Computed values

Compound & Symmetry & Functional & Magnitude of e²qQ/h at the In site [MHz] & Highest-frequency In NQR line [MHz] \\
\hline
In₂Zn₂Pt₄Ba₃ & P3̄m1 & r²SCAN & 98.7 & 16.5 \\